Within GGA-PBEsol, InGaSb2 in P3m1 (2 + 2 superlattice) is found to have a volume of 31.6 Å³ per atom. Within LDA, trigonal ordered AlAs₀.₅P₀.₅ in #156 (1/1 superlattice) is found to have a computed band gap of 1.59 eV. Within r2SCAN+rVV10, an ultrathin sheet of MoSTe is found to have a formation energy of -0.54 eV per atom. An ultrathin sheet of CrPCl (parallel bilayer, P-on-Cl stacking) was studied in LDA, where its net magnetic moment equals 0.67 μB per atom. Within HSE06+D3(BJ)-ATM, an ultrathin sheet of hafnium(IV) selenide (2L, θ = 180°, Se atop Se) is found to have an electron affinity of 4.95 eV. Within PW91, tetragonal CoCuAl₂ in #123 is found to have a net magnetic moment of 0.09 μB per atom. Within HSE06, an ultrathin sheet of indium(II) telluride (bilayer, one layer rotated by 180°, Te at the hollow site) is found to have a computed smallest direct gap of 1.586 eV. An ultrathin sheet of stannic sulfide was studied in optB88-vdW (remark: doubtful: it includes the strain energy of another functional's geometry), where its formation energy equals -0.45 eV per atom.